Calculated properties

According to LAK, orthorhombic Lu7 Pd2 Te2 [No. 44] (r2SCAN-relaxed structure, a < c < b) has a ballistic conductance per unit area across the (111) plane of 0.415 ×10¹⁵ S/m².